Simulation summary

We ran HISS on ScGe (Cmcm) (+3% shear strain between [001] and [100]) (remark: without LO-TO splitting) and found that its top optical phonon is 290 cm-1. When Ba1 Cl1 Pt1 Sr1 (P2_1/m, monoclinic) is calculated with HSE06 (remark: without LO-TO splitting), the top optical phonon is 138 cm-1. When As1 Hf2 Mg2 P3 (Pm, monoclinic) (under an applied pressure of 3 GPa) is calculated with PBEsol (remark: without LO-TO splitting), the top optical phonon is 341 cm-1. When Cd2 Co1 Ni1 (P4/mmm, tetragonal) is calculated with HSE06 (remark: without LO-TO splitting), the top optical phonon is 221 cm-1. We ran r2SCAN on Si1 Sn1 Ti2 (I-4m2, tetragonal) (cell parameters taken from Ti2AlSn) (remark: without LO-TO splitting) and found that its top optical phonon is 277 cm-1. We ran PBEsol on MgZn4S2Se3 (R3m) (remark: without LO-TO splitting) and found that its top optical phonon is 351 cm-1. We ran optPBE-vdW on Ni1 Pt2 Zr1 (P4/mmm, tetragonal) (remark: without LO-TO splitting) and found that its top optical phonon is 188 cm-1. We ran PBEsol on cotunnite hafnium(IV) oxide (-1.2% biaxial strain parallel to (001)) (remark: without LO-TO splitting) and found that its top optical phonon is 697 cm-1. As measured, unstrained HfO2 (monoclinic, P21/c) has a highest zone-centre phonon of 774 cm⁻¹ (highest Raman-active mode, Raman spectroscopy). We ran GFN1-xTB (tight binding) on Mo1 Se8 W3 (P-6m2, hexagonal) (remark: doubtful: it relaxed to a cell whose proportions differ from the given one's by over 8%; without LO-TO splitting) and found that its top optical phonon is 310 cm-1. We ran GFN1-xTB (tight binding) on Al1 Ga4 P5 (I-4m2, tetragonal) (remark: without LO-TO splitting) and found that its top optical phonon is 394 cm-1. When Ca1 Cu1 Ni1 Si1 (P6_3mc, hexagonal) is calculated with PBEsol (remark: without LO-TO splitting), the top optical phonon is 372 cm-1. When Ca1 Sn2 Te3 (Immm, orthorhombic) is calculated with PET-OMat-S (machine-learned potential) (remark: without LO-TO splitting), the top optical phonon is 155 cm-1. When Au1 In1 Pd4 (C2/m, monoclinic) (under an applied pressure of 9 GPa) is calculated with PBEsol (remark: without LO-TO splitting), the top optical phonon is 226 cm-1. We ran r2SCAN on BaCa2O3 (Immm) (remark: without LO-TO splitting) and found that its top optical phonon is 397 cm-1. We ran BEEF-vdW on Ba2 O6 Sr1 W1 (Fm-3m, cubic) (remark: without LO-TO splitting) and found that its top optical phonon is 807 cm-1. When Ag1 Au3 Zn4 (R-3m, rhombohedral) is calculated with HSE06 (remark: without LO-TO splitting), the top optical phonon is 156 cm-1. We ran vdW-DF2 on Ba2 H2 I2 O1 S1 (Cm, monoclinic) (remark: without LO-TO splitting) and found that its top optical phonon is 3440 cm-1. When Ba1 Cu2 O2 (I4_1/amd, tetragonal) ([100], [001] shear strain component = +4.5%) is calculated with PET-OMat-S (machine-learned potential) (remark: without LO-TO splitting), the top optical phonon is 597 cm-1. When Al3B2As4Sb (R3m) is calculated with PET-MAD-S 1.6 (machine-learned potential) (remark: without LO-TO splitting), the top optical phonon is 655 cm-1. When Ga3 Pd1 Sc2 (P3m1, trigonal) is calculated with PBEsol (remark: without LO-TO splitting), the top optical phonon is 242 cm-1. We ran SevenNet-l3i5+D3(BJ) (machine-learned potential) on Ba2 Br1 Cl1 O2 Zn1 (I4mm, tetragonal) (remark: without LO-TO splitting) and found that its top optical phonon is 378 cm-1. We ran rVV10 on Hf1 In2 N2 (R-3m, rhombohedral) (remark: without LO-TO splitting) and found that its top optical phonon is 557 cm-1. We ran HSE06 on Al2 Ga1 N6 Y3 (P3m1, trigonal) (remark: without LO-TO splitting) and found that its top optical phonon is 815 cm-1. When Ca6 Ge2 O1 (Fm-3m, cubic) is calculated with HSE06 (remark: without LO-TO splitting), the top optical phonon is 357 cm-1.